Calculated properties

1. hexagonal Sb₂Te, +1.6% uniaxial strain along [1-100], other dimensions held: HISS (remark: doubtful) calculated E_gap 0.3 eV